First-principles data

Task: estimate the PET-OMat-S (machine-learned potential) result for Hf2TaWSi2 [Pmn21] (2 + 2 superlattice).
Answer: K0 182 GPa

Task: estimate the HSE06+BSE result for ordered Si0.5Ge0.5O2 [P2_1] (superlattice with 4/4 periodicity).
Answer: electron–hole binding energy of the lowest direct excitonic state 1.319 eV and index of refraction at 589 nm (excitons included) 1.647